{"formula": "β-Ga2O3", "sg": "C2/m", "case": "Mo on Ga's site, tetrahedral Ga site, charge +1, 2 unpaired electrons", "xc": "hybrid DFT (HSE06)", "on-site IFC of Mo (softest axis) [eV/Å²]": 19.8, "intermediate principal value of the onsite force-constant tensor Φ_ii of the molybdenum atom [eV/Å²]": 27.1, "on-site force constant of Mo along the stiffest direction [eV/Å²]": 35.5}